{"formula": "S diffusion along the coincidence interface of Cu(111) with β-Si3N4(0001)", "case": "9:1 coincidence cell, rotation angle 0°, Si₃N₄ strained by -0.3% and -0.3%", "xc": "DFT (r2SCAN)", "remark": "this method missed its lab check; an idealized interface", "Em of the substitutional S–Cu vacancy pair along [1̄01] [eV]": 1.80, "Em of the substitutional S–Cu vacancy pair along [12̄1] [eV]": 1.80}